hybrid DFT (HSE06) gives hexagonal Hf₂NZn [P6₃/mmc, #194] (under an applied pressure of 4.5 GPa) a volume of 15.3 Å³ per atom. DFT (PBEsol) gives Sr2CdBi2 [Cmc21] (remark: without LO-TO splitting) a top optical phonon of 146 cm⁻¹. hybrid DFT (HSE06) gives orthorhombic Ge₂Pb₃Si₃ [Pmm2, #25] a computed band gap of 0.00 eV. SCAN predicts that tetragonal As₂Ba₂Ca₂O [I4/mmm, #139] has a mean electron mass of 0.24 electron masses. DFT (PBEsol) gives monoclinic S₃SeSr₅Te [Cm, #8] a longitudinal speed of sound in a polycrystal of 4.509 km/s, a transverse speed of sound in a polycrystal of 2.653 km/s and an elastic Debye temperature of 284.9 K. vdW-DF-cx predicts that Rb2ZnCl4 [I4/mmm] (remark: without LO-TO splitting) has a top optical phonon of 253 cm⁻¹. MACE-MPA-0 (machine-learned potential) predicts that tetragonal CaCdCu [P4/nmm, #129] has an energy of formation of -0.15 eV per atom. PET-MAD-S 1.6 (machine-learned potential) predicts that RbKAgAs [P21/m] has an elastic Debye temperature of 176.8 K. HISS predicts that HfSe2 [Pnma] has a volume of 20.7 Å³ per atom. PET-OMAD-S (machine-learned potential) predicts that tetragonal AlCa₃N₃ [P4/mmm, #123] (+1% [001] uniaxial strain) has a lowest optical phonon at the zone centre (negative if imaginary) of 157.7 cm⁻¹. PET-OMat-S+D3(BJ) (machine-learned potential) predicts that zinc-blende AsGa [F4̄3m, #216] (+3.6% axial strain along [111] at fixed cross-section) has a lowest optical phonon at the zone centre (negative if imaginary) of 245.5 cm⁻¹. DFT (r2SCAN) predicts that trigonal Cd₂SeTe [P3m1, #156] has a volume of 32.0 Å³ per atom. r2SCANh gives AgMgVSO3 [P1] a volume of 17.6 Å³ per atom. optB88-vdW predicts that orthorhombic Ba₂Bi₃PZn₄ [C222, #21] (under biaxial strain of +3% in the (001) plane, other dimensions fixed) has a computed band gap of 0.00 eV. DFT (PBEsol) gives tetragonal AuLa₂O₂ [I4/mmm, #139] a computed band gap of 0.00 eV. optB86b-vdW gives cubic Al₃La [Pm3̄m, #221] an energy relative to the P63/mmc structure of 143.4 meV/atom. HISS+SOC gives HfAgPtZn [I-4m2] (on the lattice of HfRhPtZn) a computed band gap of 0.00 eV. DFT (PBEsol) gives orthorhombic Ag₂RuW [Cmcm, #63] (at the lattice parameters of WRuIr₂) a density of states within about 0.2 eV of the Fermi level of 0.758 states/eV per atom. DFT (PBEsol) predicts that tetragonal Al₂Ca₆Cd₃Mg [I4mm, #107] has a density of states within about 0.4 eV of the Fermi level of 0.608 states/eV per atom. PET-MAD-S 1.6 (machine-learned potential) gives trigonal AlBN₂ [P3m1, #156] (+1% isotropic strain within the (0001) plane) an energy relative to the unstrained cell of 2.922 meV/atom and a mean in-plane stress, positive in tension of 5.580 GPa. hybrid DFT (HSE06) predicts that trigonal AsO₆SrV [P312, #149] has a bulk modulus of 118 GPa. r2SCAN+SOC predicts that orthorhombic Al₃As₅GaIn [Imm2, #44] has a volume of 23.9 Å³ per atom. HSE12s predicts that cubic Heusler GaMn₃ (remark: not the ground state; doubtful; without LO-TO splitting) has a top optical phonon of 216 cm⁻¹. DFT (r2SCAN) predicts that cubic Ge₄Mn [Im3̄m, #229] has a volume of 18.7 Å³ per atom. OFR2 gives Lu2SbTe [P4/mmm] an energy of formation of -1.21 eV per atom. DFT (r2SCAN) gives orthorhombic O₄SbSc [Cmmm, #65] (-1% isotropic strain within the (010) plane) an energy relative to the unstrained cell of 4.856 meV/atom and a mean in-plane stress, positive in tension of -6.255 GPa. MACE-MPA-0 (machine-learned potential) predicts that monoclinic AcLaS₃SeTl₂ [Pm, #6] has an energy of formation of -1.51 eV per atom. AM05 predicts that NiGe2 [Fm-3m] (remark: doubtful) has a density of states within about 0.4 eV of the Fermi level of 0.336 states/eV per atom. HSE06+D3 gives monoclinic S₃Zr [P2₁/m, #11] (+2% axial strain along [100] at fixed cross-section) a lowest optical phonon at the zone centre (negative if imaginary) of 76.22 cm⁻¹. DFT (r2SCAN) predicts that orthorhombic KS [Immm, #71] (remark: without LO-TO splitting) has a top optical phonon of 480 cm⁻¹. DFT (PBEsol) predicts that CsNaCdS2 [P3m1] has an elastic constant C33 of 56.51 GPa, an elastic constant C44 of 19.28 GPa, a Poisson's ratio (Hill average) of 0.281, a longitudinal speed of sound in a polycrystal of 3.632 km/s, a transverse speed of sound in a polycrystal of 2.006 km/s and an elastic Debye temperature of 219.8 K. DFT (r2SCAN) predicts that monoclinic Bi₃O₂SbSe₄ [Cm, #8] has a static permittivity of 78.5.